First-principles data

GGA-PBE predicts that SrTa2O6 (C2/c) (spin-paired calculation) has a formation energy of -3.00 eV per atom.